Relaxed structures from a DFT study of these cases:
- H2 adsorbed on Si(100)-(2×1), with one H on each dimer atom, carrying the product of Mo(PhEt)2 → Mo(PhEt)* + PhEt (with further changes of bonds)
- the reaction MoH2(PhEt)* + H2 → MoH3(PhEt·H)* on Si(100)-(2×1), with one H on each dimer atom, carrying the product of Mo(PhEt)2 → Mo(PhEt)* + PhEt (with further changes of bonds)
- the reaction MoH2(PhEt)* + H2 → MoH2(H2)* + PhEt on Si(100)-(2×1), with one H on each dimer atom, carrying the product of Mo(PhEt)2 → Mo(PhEt)* + PhEt (with further changes of bonds)

They can include metastable forms and reference structures, such as a clean host or a free molecule. Learned potentials proposed many of the starting structures, and made any amorphous part.

A slab (C8H36MoSi56), relaxed in r2SCAN+rVV10 with the first 32 atoms held:
101
Lattice="10.8715 0 0 0 10.8715 0 0 0 30" pbc="T T F"
H 0.806 0.806 6.005
H 6.239 0.804 6
H 1.912 1.912 6.005
H 7.35 1.914 6
H 3.524 3.524 6.005
H 8.957 3.522 6
H 4.63 4.63 6.005
H 10.068 4.632 6
H 0.804 6.239 6
H 6.242 6.242 6.005
H 7.348 7.348 6.005
H 1.914 7.35 6
H 3.522 8.957 6
H 8.959 8.959 6.005
H 4.632 10.068 6
H 10.066 10.066 6.005
Si 0 0 6.928
Si 5.436 0 6.928
Si 2.718 2.718 6.928
Si 8.154 2.718 6.928
Si 0 5.436 6.928
Si 5.436 5.436 6.928
Si 2.718 8.154 6.928
Si 8.154 8.154 6.928
Si 4.077 1.359 8.287
Si 9.513 1.359 8.287
Si 1.359 4.077 8.287
Si 6.795 4.077 8.287
Si 4.077 6.795 8.287
Si 9.513 6.795 8.287
Si 1.359 9.513 8.287
Si 6.795 9.513 8.287
Si 8.14 0.016 9.642
Si 5.443 2.699 9.636
Si 10.855 2.731 9.643
Si 8.174 5.426 9.636
Si 2.693 5.457 9.643
Si 5.415 8.178 9.643
Si 0.023 8.131 9.652
Si 2.74 10.849 9.652
Si 1.353 1.349 10.941
Si 4.065 4.075 10.925
Si 6.799 6.805 10.925
Si 9.523 9.519 10.939
Si 6.783 1.357 11.047
Si 9.514 4.086 11.049
Si 1.359 6.783 11.088
Si 4.088 9.513 11.088
Si 5.44 5.432 12.227
Si 2.713 2.71 12.255
Si 8.164 8.158 12.253
Si 0.019 10.853 12.289
Si 8.123 2.745 12.404
Si 5.466 0 12.483
Si 0.001 5.404 12.482
Si 2.733 8.139 12.476
Si 9.518 1.34 13.662
Si 4.035 1.428 13.716
Si 6.724 4.145 13.714
Si 4.161 6.71 13.717
Si 9.449 6.838 13.716
Si 1.318 9.554 13.744
Si 1.398 3.96 13.766
Si 6.908 9.467 13.761
Si 2.26 0.489 14.92
Si 0.497 2.107 14.935
Si 4.939 3.226 14.938
Si 3.223 4.916 14.935
Si 7.648 5.933 14.929
Si 5.957 7.646 14.935
Si 10.385 8.614 14.924
Si 8.75 10.366 14.941
H 7.762 1.725 15.609
H 9.151 3.096 15.598
Mo 9.342 1.522 16.244
H 2.642 0.128 16.324
H 5.304 2.874 16.344
H 2.894 5.313 16.339
H 8.003 5.571 16.334
H 5.575 7.98 16.343
H 10.754 8.24 16.329
H 5.788 0.218 16.399
H 10.72 4.825 16.561
H 5.193 10.717 16.65
C 0.028 4.955 17.63
H 0.022 6.024 17.847
H 0.708 10.775 17.755
C 10.699 0.516 17.884
H 1.03 4.584 17.852
C 10.825 1.94 18.013
H 0.94 2.381 17.966
H 9.324 9.729 18.002
C 9.434 10.805 18.051
H 7.313 0.299 18.185
C 8.296 0.747 18.172
C 8.419 2.166 18.22
C 9.706 2.762 18.239
H 8.852 4.695 18.229
H 7.539 2.784 18.329
C 9.825 4.248 18.443
H 10.009 4.407 19.513

A slab (C8H36MoSi56), relaxed in r2SCAN+rVV10 with the first 32 atoms held:
101
Lattice="10.8715 0 0 0 10.8715 0 0 0 30" pbc="T T F"
H 0.806 0.806 6.005
H 6.239 0.804 6
H 1.912 1.912 6.005
H 7.35 1.914 6
H 3.524 3.524 6.005
H 8.957 3.522 6
H 4.63 4.63 6.005
H 10.068 4.632 6
H 0.804 6.239 6
H 6.242 6.242 6.005
H 7.348 7.348 6.005
H 1.914 7.35 6
H 3.522 8.957 6
H 8.959 8.959 6.005
H 4.632 10.068 6
H 10.066 10.066 6.005
Si 0 0 6.928
Si 5.436 0 6.928
Si 2.718 2.718 6.928
Si 8.154 2.718 6.928
Si 0 5.436 6.928
Si 5.436 5.436 6.928
Si 2.718 8.154 6.928
Si 8.154 8.154 6.928
Si 4.077 1.359 8.287
Si 9.513 1.359 8.287
Si 1.359 4.077 8.287
Si 6.795 4.077 8.287
Si 4.077 6.795 8.287
Si 9.513 6.795 8.287
Si 1.359 9.513 8.287
Si 6.795 9.513 8.287
Si 8.14 0.017 9.642
Si 5.443 2.7 9.635
Si 10.855 2.732 9.642
Si 8.173 5.427 9.635
Si 2.694 5.458 9.644
Si 5.415 8.177 9.644
Si 0.023 8.13 9.651
Si 2.741 10.849 9.651
Si 1.355 1.35 10.938
Si 4.066 4.076 10.928
Si 6.798 6.804 10.926
Si 9.523 9.518 10.938
Si 6.783 1.358 11.046
Si 9.515 4.089 11.048
Si 1.359 6.783 11.09
Si 4.087 9.512 11.087
Si 5.443 5.429 12.233
Si 2.711 2.711 12.255
Si 8.163 8.158 12.252
Si 0.023 10.851 12.284
Si 8.124 2.748 12.401
Si 5.464 0.001 12.478
Si 0.001 5.404 12.486
Si 2.732 8.139 12.479
Si 9.524 1.346 13.652
Si 4.032 1.427 13.714
Si 6.728 4.143 13.722
Si 4.161 6.709 13.721
Si 9.448 6.842 13.719
Si 1.319 9.556 13.746
Si 1.399 3.959 13.77
Si 6.905 9.471 13.756
Si 2.261 0.489 14.927
Si 0.494 2.108 14.942
Si 4.941 3.219 14.94
Si 3.226 4.912 14.939
Si 7.647 5.938 14.934
Si 5.955 7.653 14.937
Si 10.381 8.622 14.925
Si 8.747 10.375 14.928
H 7.744 1.727 15.576
H 9.15 3.109 15.57
Mo 9.319 1.536 16.229
H 2.654 0.125 16.328
H 5.3 2.854 16.345
H 2.896 5.31 16.343
H 8.003 5.579 16.34
H 5.575 7.998 16.343
H 10.743 8.25 16.332
H 10.704 4.83 16.568
C 0.039 4.927 17.636
H 1.032 4.517 17.825
H 0.61 10.728 17.756
C 10.616 0.491 17.877
H 0.075 5.99 17.879
C 10.776 1.908 18.031
H 0.903 2.324 18.008
H 9.195 9.737 17.965
C 9.33 10.809 18.021
H 7.219 0.356 18.125
C 8.214 0.779 18.133
C 8.372 2.195 18.185
C 9.675 2.756 18.236
H 7.506 2.835 18.28
H 8.866 4.71 18.258
C 9.83 4.237 18.455
H 10.031 4.379 19.525
H 9.888 1.278 21.313
H 9.263 1.674 21.26

A slab (C8H34MoSi56), relaxed in r2SCAN+rVV10 with the first 32 atoms held:
99
Lattice="10.8715 0 0 0 10.8715 0 0 0 30" pbc="T T F"
H 0.806 0.806 6.005
H 6.239 0.804 6
H 1.912 1.912 6.005
H 7.35 1.914 6
H 3.524 3.524 6.005
H 8.957 3.522 6
H 4.63 4.63 6.005
H 10.068 4.632 6
H 0.804 6.239 6
H 6.242 6.242 6.005
H 7.348 7.348 6.005
H 1.914 7.35 6
H 3.522 8.957 6
H 8.959 8.959 6.005
H 4.632 10.068 6
H 10.066 10.066 6.005
Si 0 0 6.928
Si 5.436 0 6.928
Si 2.718 2.718 6.928
Si 8.154 2.718 6.928
Si 0 5.436 6.928
Si 5.436 5.436 6.928
Si 2.718 8.154 6.928
Si 8.154 8.154 6.928
Si 4.077 1.359 8.287
Si 9.513 1.359 8.287
Si 1.359 4.077 8.287
Si 6.795 4.077 8.287
Si 4.077 6.795 8.287
Si 9.513 6.795 8.287
Si 1.359 9.513 8.287
Si 6.795 9.513 8.287
Si 8.14 0.017 9.642
Si 5.443 2.7 9.635
Si 10.855 2.732 9.642
Si 8.173 5.427 9.635
Si 2.694 5.457 9.644
Si 5.415 8.177 9.644
Si 0.023 8.131 9.652
Si 2.74 10.849 9.651
Si 1.353 1.349 10.94
Si 4.066 4.076 10.927
Si 6.798 6.804 10.926
Si 9.524 9.519 10.939
Si 6.783 1.359 11.046
Si 9.514 4.089 11.048
Si 1.359 6.783 11.09
Si 4.087 9.512 11.087
Si 5.443 5.43 12.233
Si 2.712 2.711 12.254
Si 8.163 8.158 12.252
Si 0.021 10.852 12.289
Si 8.123 2.749 12.401
Si 5.464 0.001 12.477
Si 0.001 5.404 12.485
Si 2.732 8.138 12.479
Si 9.522 1.347 13.654
Si 4.034 1.427 13.714
Si 6.727 4.144 13.722
Si 4.161 6.71 13.72
Si 9.448 6.841 13.717
Si 1.32 9.555 13.747
Si 1.399 3.959 13.769
Si 6.906 9.47 13.755
Si 2.264 0.488 14.926
Si 0.497 2.107 14.94
Si 4.939 3.22 14.94
Si 3.225 4.913 14.938
Si 7.647 5.938 14.933
Si 5.955 7.653 14.936
Si 10.381 8.619 14.924
Si 8.748 10.372 14.928
H 7.749 1.73 15.576
H 9.149 3.106 15.569
Mo 9.324 1.534 16.228
H 2.655 0.126 16.328
H 5.296 2.857 16.346
H 2.894 5.309 16.342
H 8.003 5.58 16.34
H 5.572 8.001 16.341
H 10.743 8.248 16.332
H 10.739 4.819 16.573
C 0.044 4.935 17.645
H 0.624 10.74 17.767
C 10.626 0.499 17.883
H 1.036 4.541 17.868
H 0.059 6.002 17.871
C 10.779 1.918 18.028
H 0.903 2.34 18.001
H 9.214 9.739 17.974
C 9.344 10.813 18.027
H 7.229 0.35 18.119
C 8.222 0.778 18.131
C 8.373 2.194 18.181
C 9.673 2.763 18.23
H 8.859 4.714 18.226
H 7.504 2.831 18.271
C 9.821 4.245 18.445
H 9.999 4.394 19.518

A slab (C8H36MoSi56), relaxed in r2SCAN+rVV10 with the first 32 atoms held:
101
Lattice="10.8715 0 0 0 10.8715 0 0 0 30" pbc="T T F"
H 0.806 0.806 6.005
H 6.239 0.804 6
H 1.912 1.912 6.005
H 7.35 1.914 6
H 3.524 3.524 6.005
H 8.957 3.522 6
H 4.63 4.63 6.005
H 10.068 4.632 6
H 0.804 6.239 6
H 6.242 6.242 6.005
H 7.348 7.348 6.005
H 1.914 7.35 6
H 3.522 8.957 6
H 8.959 8.959 6.005
H 4.632 10.068 6
H 10.066 10.066 6.005
Si 0 0 6.928
Si 5.436 0 6.928
Si 2.718 2.718 6.928
Si 8.154 2.718 6.928
Si 0 5.436 6.928
Si 5.436 5.436 6.928
Si 2.718 8.154 6.928
Si 8.154 8.154 6.928
Si 4.077 1.359 8.287
Si 9.513 1.359 8.287
Si 1.359 4.077 8.287
Si 6.795 4.077 8.287
Si 4.077 6.795 8.287
Si 9.513 6.795 8.287
Si 1.359 9.513 8.287
Si 6.795 9.513 8.287
Si 8.141 0.016 9.641
Si 5.44 2.7 9.633
Si 10.856 2.732 9.641
Si 8.176 5.427 9.632
Si 2.692 5.457 9.644
Si 5.416 8.176 9.642
Si 0.023 8.134 9.657
Si 2.738 10.849 9.654
Si 1.355 1.355 10.945
Si 4.064 4.075 10.927
Si 6.801 6.802 10.921
Si 9.526 9.528 10.949
Si 6.78 1.356 11.038
Si 9.521 4.093 11.044
Si 1.355 6.776 11.092
Si 4.088 9.509 11.086
Si 5.442 5.433 12.225
Si 8.174 8.146 12.25
Si 0.016 0.002 12.305
Si 2.717 2.707 12.261
Si 8.114 2.76 12.379
Si 0.009 5.392 12.498
Si 2.731 8.132 12.473
Si 5.473 10.863 12.473
Si 4.043 1.414 13.71
Si 9.484 1.379 13.682
Si 6.726 4.146 13.709
Si 4.16 6.705 13.715
Si 9.447 6.827 13.728
Si 6.912 9.451 13.748
Si 1.322 9.553 13.741
Si 1.402 3.938 13.789
Si 2.276 0.47 14.925
Si 4.953 3.206 14.928
Si 3.245 4.897 14.931
Si 7.64 5.928 14.941
Si 5.953 7.644 14.934
Si 10.406 8.596 14.938
Si 8.802 10.356 14.861
Si 0.494 2.069 14.96
H 7.897 2.273 15.584
H 9.27 3.282 15.946
H 8.062 0.292 16.071
H 10.645 5.091 16.222
H 2.652 0.102 16.327
Mo 9.316 1.625 16.279
H 5.315 2.846 16.332
H 2.961 5.293 16.342
H 7.979 5.558 16.346
H 5.569 8.001 16.335
H 10.737 8.267 16.357
C 0.14 5.272 17.236
H 0.958 5.99 17.182
H 1.467 3.577 17.324
H 10.203 5.739 17.799
H 1.039 1.314 17.903
C 0.611 3.977 17.881
C 10.449 2.898 18.048
C 10.868 1.557 18.085
C 9.932 0.509 18.225
C 8.171 2.214 18.242
H 7.116 2.45 18.18
H 7.802 0.087 18.273
C 8.55 0.87 18.305
H 10.249 10.348 18.254
H 8.814 4.241 18.357
C 9.141 3.264 18.709
H 0.991 4.21 18.888
H 9.229 3.324 19.809

A slab (C8H36MoSi56), relaxed in r2SCAN+rVV10 with the first 32 atoms held:
101
Lattice="10.8715 0 0 0 10.8715 0 0 0 30" pbc="T T F"
H 0.806 0.806 6.005
H 6.239 0.804 6
H 1.912 1.912 6.005
H 7.35 1.914 6
H 3.524 3.524 6.005
H 8.957 3.522 6
H 4.63 4.63 6.005
H 10.068 4.632 6
H 0.804 6.239 6
H 6.242 6.242 6.005
H 7.348 7.348 6.005
H 1.914 7.35 6
H 3.522 8.957 6
H 8.959 8.959 6.005
H 4.632 10.068 6
H 10.066 10.066 6.005
Si 0 0 6.928
Si 5.436 0 6.928
Si 2.718 2.718 6.928
Si 8.154 2.718 6.928
Si 0 5.436 6.928
Si 5.436 5.436 6.928
Si 2.718 8.154 6.928
Si 8.154 8.154 6.928
Si 4.077 1.359 8.287
Si 9.513 1.359 8.287
Si 1.359 4.077 8.287
Si 6.795 4.077 8.287
Si 4.077 6.795 8.287
Si 9.513 6.795 8.287
Si 1.359 9.513 8.287
Si 6.795 9.513 8.287
Si 8.14 0.017 9.642
Si 5.443 2.699 9.635
Si 10.855 2.731 9.643
Si 8.173 5.427 9.635
Si 2.694 5.458 9.643
Si 5.415 8.178 9.644
Si 0.023 8.131 9.651
Si 2.74 10.849 9.652
Si 1.353 1.35 10.941
Si 4.066 4.076 10.926
Si 6.798 6.805 10.926
Si 9.523 9.519 10.939
Si 6.783 1.357 11.047
Si 9.514 4.087 11.049
Si 1.359 6.784 11.088
Si 4.088 9.513 11.088
Si 5.442 5.431 12.229
Si 2.713 2.711 12.255
Si 8.164 8.159 12.253
Si 0.019 10.853 12.288
Si 8.122 2.746 12.403
Si 5.466 0 12.482
Si 0.001 5.405 12.482
Si 2.733 8.139 12.477
Si 9.517 1.341 13.659
Si 4.035 1.429 13.716
Si 6.725 4.144 13.717
Si 4.161 6.71 13.717
Si 9.449 6.84 13.716
Si 1.318 9.554 13.744
Si 1.399 3.962 13.766
Si 6.908 9.467 13.761
Si 2.259 0.491 14.92
Si 0.496 2.109 14.933
Si 4.938 3.226 14.939
Si 3.223 4.916 14.935
Si 7.648 5.934 14.929
Si 5.957 7.647 14.935
Si 10.384 8.616 14.924
Si 8.75 10.368 14.94
H 7.759 1.727 15.604
H 9.147 3.1 15.594
Mo 9.34 1.526 16.241
H 2.64 0.13 16.324
H 5.302 2.873 16.345
H 2.892 5.313 16.339
H 8.003 5.574 16.335
H 5.575 7.982 16.343
H 10.753 8.242 16.33
H 5.783 0.216 16.396
H 10.731 4.828 16.567
H 5.186 10.718 16.65
C 0.025 4.962 17.638
H 0.708 10.785 17.755
C 10.698 0.524 17.883
H 1.026 4.598 17.874
H 0.011 6.032 17.85
C 10.82 1.948 18.01
H 0.934 2.392 17.962
H 9.326 9.734 18
C 9.433 10.811 18.049
H 7.311 0.3 18.179
C 8.293 0.751 18.167
C 8.414 2.17 18.216
C 9.699 2.768 18.235
H 8.844 4.701 18.218
H 7.532 2.787 18.324
C 9.815 4.254 18.441
H 9.989 4.413 19.513

A slab (C8H36MoSi56), relaxed in r2SCAN+rVV10 with the first 32 atoms held:
101
Lattice="10.8715 0 0 0 10.8715 0 0 0 30" pbc="T T F"
H 0.806 0.806 6.005
H 6.239 0.804 6
H 1.912 1.912 6.005
H 7.35 1.914 6
H 3.524 3.524 6.005
H 8.957 3.522 6
H 4.63 4.63 6.005
H 10.068 4.632 6
H 0.804 6.239 6
H 6.242 6.242 6.005
H 7.348 7.348 6.005
H 1.914 7.35 6
H 3.522 8.957 6
H 8.959 8.959 6.005
H 4.632 10.068 6
H 10.066 10.066 6.005
Si 0 0 6.928
Si 5.436 0 6.928
Si 2.718 2.718 6.928
Si 8.154 2.718 6.928
Si 0 5.436 6.928
Si 5.436 5.436 6.928
Si 2.718 8.154 6.928
Si 8.154 8.154 6.928
Si 4.077 1.359 8.287
Si 9.513 1.359 8.287
Si 1.359 4.077 8.287
Si 6.795 4.077 8.287
Si 4.077 6.795 8.287
Si 9.513 6.795 8.287
Si 1.359 9.513 8.287
Si 6.795 9.513 8.287
Si 8.14 0.017 9.642
Si 5.443 2.7 9.636
Si 10.855 2.732 9.642
Si 8.173 5.427 9.636
Si 2.694 5.457 9.644
Si 5.415 8.177 9.643
Si 0.023 8.13 9.651
Si 2.74 10.849 9.651
Si 1.354 1.35 10.939
Si 4.065 4.076 10.928
Si 6.797 6.804 10.926
Si 9.523 9.518 10.938
Si 6.784 1.359 11.046
Si 9.514 4.088 11.049
Si 1.358 6.783 11.089
Si 4.087 9.512 11.087
Si 5.441 5.431 12.232
Si 2.711 2.711 12.255
Si 8.163 8.159 12.252
Si 0.02 10.852 12.286
Si 8.125 2.747 12.403
Si 5.465 0.001 12.478
Si 0.001 5.404 12.485
Si 2.732 8.138 12.478
Si 9.523 1.344 13.657
Si 4.034 1.427 13.714
Si 6.728 4.145 13.719
Si 4.159 6.71 13.722
Si 9.448 6.841 13.717
Si 1.318 9.555 13.744
Si 1.398 3.958 13.77
Si 6.906 9.471 13.756
Si 2.263 0.487 14.924
Si 0.498 2.106 14.942
Si 4.94 3.222 14.937
Si 3.223 4.913 14.94
Si 7.646 5.939 14.932
Si 5.954 7.654 14.936
Si 10.382 8.619 14.924
Si 8.747 10.371 14.934
H 7.753 1.728 15.592
H 9.144 3.099 15.583
Mo 9.33 1.527 16.236
H 2.655 0.12 16.323
H 5.307 2.863 16.341
H 2.891 5.305 16.345
H 8 5.58 16.338
H 5.574 8.001 16.342
H 10.749 8.245 16.329
H 10.687 4.825 16.585
C 10.842 4.961 17.657
H 0.685 10.791 17.774
C 10.669 0.524 17.894
H 0.972 4.603 17.903
H 10.82 6.031 17.869
C 10.78 1.949 18.028
H 0.891 2.399 17.994
H 9.307 9.725 17.983
C 9.406 10.801 18.037
H 7.279 0.278 18.129
C 8.259 0.734 18.138
H 4.712 1.14 18.158
C 8.369 2.154 18.197
C 9.65 2.76 18.24
H 8.786 4.689 18.221
H 7.481 2.764 18.292
C 9.758 4.247 18.45
H 4.703 0.894 18.859
H 9.922 4.404 19.524

A slab (C8H34MoSi56), relaxed in r2SCAN+rVV10 with the first 32 atoms held:
99
Lattice="10.8715 0 0 0 10.8715 0 0 0 30" pbc="T T F"
H 0.806 0.806 6.005
H 6.239 0.804 6
H 1.912 1.912 6.005
H 7.35 1.914 6
H 3.524 3.524 6.005
H 8.957 3.522 6
H 4.63 4.63 6.005
H 10.068 4.632 6
H 0.804 6.239 6
H 6.242 6.242 6.005
H 7.348 7.348 6.005
H 1.914 7.35 6
H 3.522 8.957 6
H 8.959 8.959 6.005
H 4.632 10.068 6
H 10.066 10.066 6.005
Si 0 0 6.928
Si 5.436 0 6.928
Si 2.718 2.718 6.928
Si 8.154 2.718 6.928
Si 0 5.436 6.928
Si 5.436 5.436 6.928
Si 2.718 8.154 6.928
Si 8.154 8.154 6.928
Si 4.077 1.359 8.287
Si 9.513 1.359 8.287
Si 1.359 4.077 8.287
Si 6.795 4.077 8.287
Si 4.077 6.795 8.287
Si 9.513 6.795 8.287
Si 1.359 9.513 8.287
Si 6.795 9.513 8.287
Si 8.14 0.017 9.642
Si 5.442 2.7 9.635
Si 10.855 2.732 9.642
Si 8.174 5.427 9.635
Si 2.694 5.457 9.644
Si 5.415 8.177 9.644
Si 0.023 8.13 9.652
Si 2.741 10.849 9.651
Si 1.355 1.35 10.939
Si 4.066 4.076 10.928
Si 6.798 6.804 10.926
Si 9.524 9.518 10.939
Si 6.783 1.358 11.046
Si 9.515 4.089 11.048
Si 1.358 6.783 11.09
Si 4.087 9.512 11.087
Si 5.443 5.429 12.232
Si 2.711 2.711 12.256
Si 8.163 8.158 12.252
Si 0.024 10.851 12.285
Si 8.123 2.748 12.401
Si 5.464 0.001 12.478
Si 0.001 5.404 12.486
Si 2.732 8.139 12.479
Si 9.524 1.345 13.65
Si 4.033 1.427 13.715
Si 6.728 4.144 13.722
Si 4.161 6.709 13.719
Si 9.448 6.841 13.719
Si 1.319 9.555 13.747
Si 1.399 3.958 13.771
Si 6.905 9.47 13.756
Si 2.262 0.489 14.928
Si 0.494 2.108 14.943
Si 4.942 3.219 14.94
Si 3.227 4.912 14.938
Si 7.647 5.938 14.935
Si 5.954 7.653 14.936
Si 10.38 8.621 14.924
Si 8.746 10.374 14.929
H 7.747 1.73 15.567
H 9.16 3.107 15.562
Mo 9.319 1.535 16.226
H 2.652 0.125 16.329
H 5.301 2.854 16.345
H 2.9 5.312 16.341
H 8.003 5.577 16.341
H 5.57 8.001 16.341
H 10.741 8.249 16.332
H 10.674 4.84 16.54
C 0.05 4.918 17.6
H 1.041 4.486 17.746
H 0.59 10.707 17.759
C 10.603 0.48 17.876
H 0.116 5.976 17.858
C 10.777 1.894 18.033
H 0.909 2.299 18.012
H 9.163 9.741 17.963
C 9.31 10.812 18.019
H 7.203 0.383 18.12
C 8.203 0.794 18.131
C 8.375 2.208 18.18
C 9.685 2.756 18.231
H 7.517 2.858 18.274
H 8.894 4.717 18.281
C 9.859 4.235 18.449
H 10.093 4.373 19.512

A slab (H26MoSi56), relaxed in r2SCAN+rVV10 with the first 32 atoms held:
83
Lattice="10.8715 0 0 0 10.8715 0 0 0 30" pbc="T T F"
H 0.806 0.806 6.005
H 6.239 0.804 6
H 1.912 1.912 6.005
H 7.35 1.914 6
H 3.524 3.524 6.005
H 8.957 3.522 6
H 4.63 4.63 6.005
H 10.068 4.632 6
H 0.804 6.239 6
H 6.242 6.242 6.005
H 7.348 7.348 6.005
H 1.914 7.35 6
H 3.522 8.957 6
H 8.959 8.959 6.005
H 4.632 10.068 6
H 10.066 10.066 6.005
Si 0 0 6.928
Si 5.436 0 6.928
Si 2.718 2.718 6.928
Si 8.154 2.718 6.928
Si 0 5.436 6.928
Si 5.436 5.436 6.928
Si 2.718 8.154 6.928
Si 8.154 8.154 6.928
Si 4.077 1.359 8.287
Si 9.513 1.359 8.287
Si 1.359 4.077 8.287
Si 6.795 4.077 8.287
Si 4.077 6.795 8.287
Si 9.513 6.795 8.287
Si 1.359 9.513 8.287
Si 6.795 9.513 8.287
Si 8.139 0.018 9.641
Si 5.438 2.702 9.635
Si 10.854 2.734 9.644
Si 8.175 5.426 9.64
Si 2.693 5.457 9.645
Si 0.025 8.127 9.649
Si 5.415 8.176 9.643
Si 2.744 10.847 9.648
Si 1.362 1.353 10.931
Si 4.061 4.075 10.933
Si 6.799 6.807 10.929
Si 9.524 9.515 10.93
Si 6.776 1.359 11.042
Si 9.518 4.09 11.061
Si 1.357 6.78 11.092
Si 4.085 9.508 11.086
Si 5.438 5.436 12.232
Si 2.703 2.714 12.265
Si 8.164 8.167 12.254
Si 0.04 10.838 12.262
Si 8.115 2.74 12.403
Si 5.459 0.001 12.473
Si 0.004 5.409 12.5
Si 2.733 8.134 12.48
Si 9.559 1.334 13.614
Si 4.032 1.427 13.714
Si 6.732 4.158 13.717
Si 4.166 6.713 13.731
Si 9.448 6.86 13.726
Si 1.326 9.558 13.746
Si 1.397 3.958 13.792
Si 6.909 9.487 13.755
Si 2.275 0.478 14.937
Si 4.948 3.22 14.934
Si 7.653 5.947 14.943
Si 5.962 7.666 14.944
Si 10.392 8.638 14.94
Si 8.77 10.402 14.929
Si 0.494 2.08 14.971
Si 3.23 4.914 14.953
H 9.231 3.164 15.47
Mo 9.356 1.593 16.158
H 2.647 0.103 16.336
H 5.342 2.837 16.328
H 8.011 5.576 16.344
H 5.575 8.013 16.345
H 10.748 8.268 16.344
H 2.898 5.297 16.359
H 0.033 1.318 16.798
H 8.805 0.253 17.416
H 9.546 0.524 17.699

A slab (H26MoSi56), relaxed in r2SCAN+rVV10 with the first 32 atoms held:
83
Lattice="10.8715 0 0 0 10.8715 0 0 0 30" pbc="T T F"
H 0.806 0.806 6.005
H 6.239 0.804 6
H 1.912 1.912 6.005
H 7.35 1.914 6
H 3.524 3.524 6.005
H 8.957 3.522 6
H 4.63 4.63 6.005
H 10.068 4.632 6
H 0.804 6.239 6
H 6.242 6.242 6.005
H 7.348 7.348 6.005
H 1.914 7.35 6
H 3.522 8.957 6
H 8.959 8.959 6.005
H 4.632 10.068 6
H 10.066 10.066 6.005
Si 0 0 6.928
Si 5.436 0 6.928
Si 2.718 2.718 6.928
Si 8.154 2.718 6.928
Si 0 5.436 6.928
Si 5.436 5.436 6.928
Si 2.718 8.154 6.928
Si 8.154 8.154 6.928
Si 4.077 1.359 8.287
Si 9.513 1.359 8.287
Si 1.359 4.077 8.287
Si 6.795 4.077 8.287
Si 4.077 6.795 8.287
Si 9.513 6.795 8.287
Si 1.359 9.513 8.287
Si 6.795 9.513 8.287
Si 8.14 0.02 9.642
Si 5.444 2.7 9.636
Si 10.853 2.736 9.643
Si 8.174 5.423 9.64
Si 2.692 5.459 9.646
Si 5.415 8.176 9.644
Si 2.746 10.844 9.646
Si 0.022 8.132 9.653
Si 1.368 1.355 10.92
Si 4.067 4.077 10.926
Si 6.799 6.805 10.927
Si 9.522 9.524 10.939
Si 6.781 1.356 11.049
Si 9.516 4.088 11.063
Si 1.355 6.784 11.093
Si 4.082 9.505 11.089
Si 2.713 2.709 12.249
Si 5.437 5.435 12.232
Si 8.16 8.166 12.251
Si 0.044 10.861 12.266
Si 8.127 2.735 12.417
Si 10.867 5.418 12.497
Si 2.723 8.138 12.488
Si 5.459 10.866 12.475
Si 9.514 1.274 13.64
Si 4.033 1.424 13.709
Si 6.729 4.156 13.718
Si 4.146 6.697 13.73
Si 9.443 6.87 13.729
Si 1.386 3.941 13.756
Si 6.889 9.459 13.754
Si 1.314 9.571 13.755
Si 4.944 3.215 14.932
Si 3.209 4.891 14.945
Si 7.648 5.947 14.944
Si 5.937 7.647 14.945
Si 10.373 8.656 14.949
Si 2.291 0.477 14.951
Si 0.523 2.104 15.026
Si 8.682 10.368 15.01
H 9.451 3.16 15.435
Mo 9.374 1.634 16.157
H 2.687 0.087 16.338
H 5.333 2.833 16.326
H 2.865 5.273 16.348
H 8.01 5.568 16.342
H 5.558 8.005 16.345
H 10.755 8.253 16.336
H 10.746 0.837 16.674
H 9.295 2.974 17.38
H 9.986 2.466 17.652
